Simulation summary

## NaSiO(OH)3 (space group R3, No. 146)
r2SCAN+rVV10 results
cell volume per atom: 10.6 Å³ per atom

## VMnRh2 (space group Fm-3m, No. 225)
DFT-r2SCAN results
largest local moment: 3.87 Bohr magnetons
saturation magnetic polarisation J_s: 1.23 T
magnitude of the spin polarization at the Fermi level: 67 %
magnetic energy difference ΔE = E_other − E_FM (lowest-energy other order): 5 meV per magnetic atom

## KInTe2 (space group I4/mcm, No. 140)
r2SCAN+rVV10 results
volumetric mass density: 5.01 g/cm^3
E_coh: 3.03 eV/atom

## Cs2CaTa2O7 (space group Fmm2, No. 42)
DFT-r2SCAN results
calculated bandgap energy: 2.89 eV